Simulation summary

Formula, Space group, Case, Method, Result, experimental value
Ti3Mo3C4N2, P4mm, at the lattice parameters of Ti3Ta3C4N2, SG4, density of electronic states g(E) within roughly 0.4 eV on either side of the Fermi level 0.499 states/eV per atom, -
Ni4Zn3Al, I4/mmm, at 2.5 GPa, PBEsol, min. optical phonon freq. at Γ (imag. as negative) 166.1 1/cm, -
LaSc2Ga2, I4/mmm, -, PBEsol, C33 127.9 GPa; C44 44.35 GPa; polycrystalline Poisson's ratio ν (Hill average) 0.269; longitudinal sound velocity vl (polycrystalline) 4.733 km/s; aggregate shear-wave velocity VS 2.659 km/s; elastic Debye temperature θD 308.3 K, -
Cu2HgSnS2Se2, Fmm2, -, HSE06, electron effective mass 0.09 m0, -
Ga2Se3 (gallium(III) selenide), Cm, -, r²SCAN+D4, formation enthalpy -0.7 eV per atom, Ga2Se3 (phase not stated): formation enthalpy = -406 kJ/mol
MgCd5S6, Cm, -, PBEsol, static k value 9, -
Hg2Cd2SeTe3, Fmm2, -, mBJ, electron effective mass 0.08 m0, -
Ta4NiIr7, C2/m, -, MACE-MPA-0 (machine-learned potential), aggregate shear-wave velocity VS 2.707 km/s; elastic Debye temperature θD 364.0 K, -
NaLiAu2Pb2Te4, P2, -3% uniaxial strain along [100], GLLB-SC, computed Eg (direct) 2.221 eV, -
Mo2SiGe3, Amm2, -, PBEsol, electron-phonon resistivity at 300 K 26 uOhm cm, -
Sn3Si3N8, R-3m, -, r²SCAN+rVV10, electron effective mass 0.22 m0, -
Mg2Zn2SnPbO8, C2/m, -, LDA, electron effective mass 0.23 m0, -